Crystal & Space group & Method & Shortest Bi–X distance (X any atom) [Å] \\
\hline
monoclinic Bi$_{2}$Te$_{3}$ & C2/m & r2SCAN+D3(BJ) & 2.941 \\